First-principles data

slab of Pca2_1 Hf$_{0.5}$Zr$_{0.5}$O$_{2}$(111) in contact on both sides with the (111) surface of short-circuited platinum electrodes, 6 cation planes thick, ordered alloy, fcc Pt strained to fit the film, abrupt single-domain model, polarization counted from cubic fluorite, polarized from bottom to top, with one O vacancy just above cation plane 4 from the bottom (by its place in the cubic fluorite), on a site that is fourfold in the bulk, one per 45 Å², neutral cell, planes counted from the interface that the polarization points away from by r²SCAN+rVV10 (remark: not checked against measurements; an electrode reconstructed) → defect-induced band shift relative to the Fermi level in cation plane 1 -0.34 eV, defect-induced band shift relative to the Fermi level in cation plane 2 -0.63 eV, defect-induced band shift relative to the Fermi level in cation plane 3 -1.04 eV, defect-induced band shift relative to the Fermi level in cation plane 4 -0.95 eV, defect-induced band shift relative to the Fermi level in cation plane 5 -0.79 eV, defect-induced band shift relative to the Fermi level in cation plane 6 -0.32 eV